First-principles data

Task: estimate the r²SCAN result for LaAg3Au (Imm2) (remark: doubtful: the cell and its end members may not have kept one structure).
Answer: energy of mixing ΔE_mix (reference states: LaAu₄ and LaAg₄, both in space group I4/mmm) -27.22 meV atom⁻¹